Simulation summary

monoclinic CuAl (C2/m), stoichiometric compound, cell setting with β = 125°; r2SCAN + transition-state theory with r2SCAN vibrations (remark: this method missed its lab check on diffusion in compounds; leaves out a mechanism that could be faster; a lower path may exist); D_0 of Al for net transport (not tracer), ∥ c 0.5 cm²/s; activation volume for net-transport (non-tracer) diffusion of Al along the c axis 0.56 atomic volumes
monoclinic ZrO2 (P21/c), Ga on Zr's site, charge +2, spin 3/2, about C1 symmetry, nucleus: Ga with 5 O at 1.87 to 2.17 Å, part of the defect, 2.17 Å from the atom with the most spin; r2SCAN on HSE06 geometries (remark: a lower, rearranged state exists); ⁶⁹Ga quadrupolar coupling constant C_Q -24.7 MHz; atomic spin population (Voronoi partitioning) -0.013 electrons
product complex formed when Nb(N(CH3)2)5 is protonolyzed by N2H4 in the gas phase to Nb(N(CH3)2)4(NH2NH) and HN(CH3)2, total electron spin 0; r2SCAN-D4//ωB97X-D3(BJ) (remark: not checked against measurements); H_rel (298 K, separated reactants as zero) -47.1 kJ mol⁻¹
θ-aluminium oxide, vacancy–vacancy complex (V(O)–V(O)), charge -1, spin 1/2, on the O site with 3 Al at a mean 1.83 Å and the O site with 3 Al at a mean 1.79 Å, about C1 symmetry, nucleus: Al with 4 O at 1.89 to 2.07 Å, with the most spin; DD-PBE0 on HSE06 geometries; ²⁷Al nuclear quadrupole coupling constant (NQCC) -9.62 MHz; atomic spin population (Voronoi partitioning) 0.217 electrons
HfZrO4 (Pc), Co on Hf's site, polar orthorhombic phase, Hf and Zr in alternate (001) planes, charge -2, spin 3/2, about C1 symmetry, nucleus: O with 1 Hf at 2.09 Å, 2 Zr at 2.11 to 2.19 Å and 1 Co at 2.26 Å, 2.26 Å from the atom with the most spin; HSE06; ¹⁷O Fermi contact term -8.89 MHz; anisotropic part b of the ¹⁷O hyperfine interaction (A∥ = a_iso + 2b) -2.32 MHz; atomic spin population (Voronoi partitioning) 0.028 electrons; N_s↑ − N_s↓ in the atom's PAW sphere 0.003 electrons; net p-electron spin within the atom's projector augmented-wave sphere 0.023 electrons
m-hafnium dioxide, Al–Sc complex (Al(Hf)–Sc(Hf)), charge -1, spin 1/2, about C1 symmetry, nucleus: Hf with 7 O at 2.03 to 2.28 Å, 3.68 Å from the atom with the most spin; DD-PBE0 on HSE06 geometries (remark: this charge is never the stable one); atomic spin population (Voronoi partitioning) 0.001 electrons
indium mononitride (InN), Ag interstitial; r2SCAN with HSE06 band edges + a hydrogenic model with r2SCAN's band mass (remark: an unsure finite-size correction; a lower state may be missing; less sure for a partly filled d or f shell; this method missed its lab check); (+/0) thermodynamic transition level above the valence band edge 0.67 eV; (+/0) thermodynamic transition level below the conduction band edge 0.01 eV
cubic trinickel aluminide (Ni3Al) (Pm-3m), ordered fcc (L1₂); PBEsol; a-axis lattice constant 3.522 angstrom [observed: a = 3.561 Å (L1_2)]
single adatom of W on Cu(100) with one quarter of its top-layer sites taken by Ga; r2SCAN+rVV10 (remark: functionals disagree on its spin; the added element's arrangement is assumed); nearest-neighbor Cu distance at the saddle point of the minimum-barrier hop 2.40 angstrom; Δz from the clean surface's topmost atom, at the saddle point of the hop with the lowest activation energy 1.84 angstrom; q_Bader at the saddle point of the easiest hop 0.19 e; size of the adatom's Hirshfeld spin moment at the activated state of the easiest hop 3.78 Bohr magnetons
gallium mononitride (GaN), Cd–Mg complex (Cd(Ga)–Mg(Ga)), charge 0, spin 1, about Cs symmetry, nucleus: Ga with 4 N at 1.92 to 1.95 Å, 3.82 Å from the atom with the most spin, mean of 2 alike; HSE06 (remark: the isotropic part lacks core polarization); principal value of A(⁶⁹Ga) closest to zero -15.5 MHz; ⁶⁹Ga A-tensor eigenvalue of intermediate magnitude -18.6 MHz; ⁶⁹Ga principal hyperfine coupling constant (largest in magnitude) -19.5 MHz
amorphous Ga-Zn oxide (Ga:Zn = 2:1), O atom (bonded to 2 Ga and 1 Zn; 3.46 Å from the defect) at interstitial H (charge -1; as H on metal; nearest metals Ga at 1.6 Å, Zn at 1.8 Å, Ga at 2.9 Å, Ga at 3.2 Å and Zn at 3.2 Å); HSE06 on r2SCAN geometries (remark: such values missed their lab check; a learned potential made the glass; usually not the lowest form at this charge); nuclear quadrupole coupling constant C_Q of ¹⁷O 5.34 MHz
4H-carborundum, Be–P complex (Be(Si)–P(Si)), 4H polytype, charge 0, spin 1/2, on the hexagonal site of Si and the quasi-cubic site of Si, about C1 symmetry, nucleus: C with 4 Si at 1.89 to 1.90 Å, 2.96 Å from the atom with the most spin; DD-PBE0 on HSE06 geometries; ¹³C Fermi contact term a 10.7 MHz; axial component b of the carbon-13 hyperfine tensor (A∥ = a + 2b) 7.14 MHz; atomic spin population (Voronoi partitioning) 0.063 electrons
beryllium and zirconium co-doped zinc blende GaN, 25 at.% Be and 25 at.% Zr on the cation sublattice, stress-free, Ga24Be12Zr12N48 SQS supercell, one configuration; r2SCAN+rVV10 (remark: not checked against measurements); unit-cell parameter a 4.495 angstrom
clean β-Ga2O3 (010) surface, ordered monolayer of the carboxylic acid C5H10O2 (R-COOH → RCOO* + H*, R = butyl, H* on a surface anion), 3-molecule cell, 4.37 molecules/nm²; r2SCAN+rVV10 on rev-vdW-DF2 geometries (remark: not checked against measurements; the uncoated surface has a lower, rebuilt form); grafting energy per molecule from the vapour onto the ungrafted surface (favourable when negative) -2.92 eV
otherwise Cl-passivated Si(001)-(2 × 1) surface, reaction GeH3SiH3(g) → GeH3* + SiH3* (dissociative adsorption) at the two atoms of one dimer (bare Si and bare Si), slab area 2.36 nm² per cell; transition-state theory on rev-vdW-DF2//r2SCAN+rVV10 (remark: r2SCAN+rVV10 missed its lab check on barriers; a lower path may exist); log10(k/s⁻¹) from the adsorbed state at 800 °C 8.6; log10(k/s⁻¹) from the adsorbed state at 1000 °C 9.3
LaAlO3 in non-crystalline form, reaction Al-O + H2 → Al-H + H-O of one molecule with one Al-O bond, one scissile bond (1.76 Å, chosen for a low TS), attacked Al center bound to 4 O, leaving-group O to 1 Al and 3 La at 84°, 123° and 131° to the scissile bond; r2SCAN+rVV10 (remark: a learned potential made the glass; the attacked bond doesn't fully break); calculated product-state energy gap of the cell at the Gamma point 3.95 eV
bare Mo(110), band of the C-H stretch of CH3 bonded to N (the lower in wavenumber of 2 such; 2 modes per cell) at the reacting site before the step NMe2* → MeN=CH2* + H* (earlier: NMe2 is adsorbed alone), 1.1 nm² cell; rev-vdW-DF2 (remark: such values missed their lab check in r2SCAN+rVV10); intensity-weighted band centre (harmonic) 2781 cm^-1
amorphous indium zinc oxide with an atomic In:Zn ratio of 5:1, Zn atom (bonded to 4 O at 1.91 to 2.01 Å), no defects, quench #5; LAK on r2SCAN geometries (remark: such values missed their lab check; a learned potential made the glass); zinc-67 quadrupolar coupling C_Q -20.6 MHz
Al (Fm-3m), randomly placed Nb atoms on Al sites, 5.8 per 100 lattice sites; r2SCAN on PBEsol geometries; g(E_F), electronic density of states per atom at the Fermi level 0.39 states/(eV atom)
a-In–Ga–Zn–O with cation ratio In:Ga:Zn = 5:1:6, O atom (bonded to 1 In and 3 Zn; 3.02 Å from the defect) at an O vacancy holding one H (charge -1; as H on metal; the missing O was bonded to 2 In and 2 Zn; nearest metals Zn at 2.0 Å, In at 2.0 Å, Zn at 2.2 Å, In at 2.4 Å and Zn at 3.1 Å); r2SCAN (remark: not checked against measurements; a learned potential made the glass; it may ionize in a larger cell; metals trap two of the electrons, and in HSE06 such forms are almost never as stable as charge +1; without the cell's charged background, about 0.2 eV higher per unit of positive charge; with the core hole its sign may differ); initial-state ΔBE(O 1s) vs. the O mean in the defect-free film 0.25 eV; initial-state O 1s core-level binding energy shift relative to the same atom in the defect-free structure 0.06 eV
2H-CdS (P6₃mc) doped with I at 6.25% of the S sites (1.2×10²¹ I per cm³), ordered doping with neutral centers, lattice parameters constrained to undoped r2SCAN+rVV10 values, excluding spin-orbit coupling; HSE06 on r2SCAN geometries (remark: this method missed its lab check); calculated doping-induced band gap change between the host-like band edges -0.144 eV
InAlP2 in space group P-4m2 doped to 3.4×10²⁰ cm⁻³ with Si on the P sublattice (1.56% of sites), ordered alloy, neutral dopants in a periodic supercell, undoped r2SCAN lattice parameters, without SOC; TASK on r2SCAN geometries (remark: not checked against measurements); energy of the lowest minority-spin VBM-derived level relative to the undoped VBM -0.281 eV; minority-spin spectral weight carried by the lowest level arising from the splitting of the valence band maximum (VBM) 8 %; ΔE on doping, 2nd-lowest split VBM level (minority spin) -0.092 eV; spectral weight of the 2nd-lowest sublevel of the split VB edge for minority spin 36 %; doping-induced shift of the third-lowest level in the VB-edge splitting, minority-spin channel 0.098 eV; spectral weight of the third-lowest split valence-band-edge level in the minority-spin channel 42 %
uncovered (110) surface of TiO2 with the rutile structure, ordered monolayer of the phosphonic acid C4H11O3P (R-PO(OH)2 → RPO3H* + H*, R = butyl, H* on a surface anion), 2-molecule cell, 5.23 molecules/nm²; BEEF-vdW on rev-vdW-DF2 geometries (remark: not checked against measurements; sensitive to the slab's thickness; not every molecule is bonded to the surface; protons moved, so the layer isn't quite the equation's product); grafting energy per molecule from the vapour onto the ungrafted surface (favourable when negative) -1.47 eV
alpha-quartz SiO2 (P3221), S on O's site next to a vacancy of Si, charge +1, spin 1/2, about C1 symmetry, nucleus: S with 2 O at 1.57 to 1.59 Å, part of the defect and with the most spin; PBEsol on HSE06 geometries (remark: this charge is never the stable one); atomic spin population (Voronoi partitioning) 0.520 electrons
zinc-blende BP (F-43m), Ni on B's site, charge +1, no free-carrier scattering, 1e20 defects/cm³; r2SCAN + T-matrix and Boltzmann transport (remark: this method missed its lab check on dopants that give free carriers; rough, as its electronic state depends on the k-points); average rate of phonon scattering by defects at 1.5 THz 0.86 ns⁻¹; average rate of phonon scattering by defects at 2 THz 3.2 ns⁻¹; average rate of phonon scattering by defects at 3 THz 32 ns⁻¹; average rate of phonon scattering by defects at 4 THz 300 ns⁻¹; average rate of phonon scattering by defects at 6 THz 230 ns⁻¹; average rate of phonon scattering by defects at 8 THz 150 ns⁻¹
hexagonal vanadium aluminium carbide (V2AlC) (P63/mmc), Ir diffusion via vacancies, substitutional on the Al site, paired with V_Al; RPBE on r2SCAN geometries (remark: the same calculation in r2SCAN missed its lab check); activation energy of diffusion at a fixed vacancy concentration 1.09 eV
Mn segregant at the O-terminated Cu(111)/SiO2(0001) coincidence interface (SiO2 as α-quartz), most open Cu site, solute density 1/0.66 nm⁻², coincidence cell 4:1, twist 0°, ε(SiO2) = 2.8%, 2.8%; r2SCAN (remark: not checked against measurements; an idealized interface, with no sites tried inside the SiO2; the solute relaxes over 1 Å off that site); E_seg relative to a substitutional site in bulk Cu (negative if bound) -1.38 eV
clean (100)-oriented TiN surface, surface Ti atom (bonded to 5 N, and to F of the adsorbate; 0.1 Å below the adsorbate-free surface's top heavy atom; one of 4 alike) beside the adsorbed product of the step WF5* → WF4* + F* (earlier: WF6 dissociates at its bond to F), 0.86 nm⁻² coverage; r2SCAN on r2SCAN+rVV10 geometries (remark: the product may have lower forms); ground-state partial charge on Ti from Bader analysis 1.94 e; Bader charge on core-ionised Ti, counting the hole's positive charge 1.52 e; ground-state local spin moment of Ti 0.00 Bohr magnetons; m_spin at the Ti site (core hole present) 1.86 Bohr magnetons; full span of initial-state Ti 2p3/2 XPS shifts within the set of like atoms (highest − lowest) 0.43 eV
amorphous indium zinc oxide with an atomic In:Zn ratio of 1:5, O atom (neighbours Zn at 1.90 Å (which has 4 O), Zn at 2.02 Å (3 O), In at 2.10 Å (6 O), In at 2.37 Å (4 O); 3.08 Å from the defect) at an O vacancy holding one H (charge -1; as H on metal; the missing O was bonded to 4 Zn; nearest metals Zn at 1.9 Å, Zn at 1.9 Å, Zn at 2.0 Å, Zn at 2.5 Å and In at 3.0 Å); HSE06 ΔSCF on r2SCAN geometries (remark: not checked against measurements; a learned potential made the glass; it may ionize in a larger cell; metals trap two of the electrons, and in HSE06 such forms are almost never as stable as charge +1; without the cell's charged background, about 0.2 eV higher per unit of positive charge); E_B(O 1s) − ⟨E_B(O 1s, defect-free film)⟩ -0.79 eV
gallium vacancy in the vicinity of the interface between a pseudomorphic Al0.5Ga0.5N layer and GaN(0001), 4.2 Å into the GaN from interface 2, the N face, (000-1), of GaN against Al0.5Ga0.5N, at a site bonded to 4 N, Fermi level at the VBM of GaN, against α-Ga; HSE06 (remark: one site in one model; the defect moves or rebonds away from this site; a hybrid's energy for a metal is a doubtful reference; not checked against measurements); defect formation energy in charge state +4 5.09 eV; defect formation energy in charge state +3 5.27 eV; defect formation energy in charge state +2 6.21 eV
hydroxylated wurtzite ZnO(0001), with 5.6 bridging OH per nm², F atom (bonded to Cl; accepting an H bond from O) of intact adsorbed ClF3, coverage 0.92 per nm²; r2SCAN on r2SCAN+rVV10 geometries (remark: the slab has an unscreened polarization field; partly dissociated, with a bond stretched by over 18%; at best metastable, as a reacted form is lower; a bond of the surface opens; less sure, as electrons probably drifted into a level that the hole pulls down); Bader charge on core-ionised F, counting the hole's positive charge 0.03 e; extra electrons in the adsorbate's Bader volumes with the core hole relative to the ground state (overestimate of charge transfer) 0.38
the aqueous cleavage of the Si-O bond of SiF3-OTi(OH)3 (a cluster model of a silicate of Ti) by F⁻, 3 further explicit waters, etchant at 1 mol/L, associative path; PBE0-D3(BJ)/SMD//B3LYP-D4 (remark: this method missed its lab check; includes the metal's uptake of water; the metal may hold too few waters; forms with a further bridge, which can be much lower, were left out); reactant-complex free energy at 25 °C, referenced to the free reactants 15.3 kJ mol⁻¹; first transition-state free energy referenced to the reactants at infinite separation (silicon–fluorine bond formation, 25 °C) 26.7 kJ mol⁻¹; ΔG of the first intermediate (adduct) vs. separated reactants at 25 °C -22.3 kJ mol⁻¹; Gibbs free energy of TS2 (Si–O bond formation) relative to the separated reactants at 25 °C 13.5 kJ mol⁻¹; ΔG of the second intermediate vs. separated reactants (adduct, 25 °C) -11.8 kJ mol⁻¹; Gibbs free energy of TS3 (H transfer) relative to the separated reactants at 25 °C -2.3 kJ mol⁻¹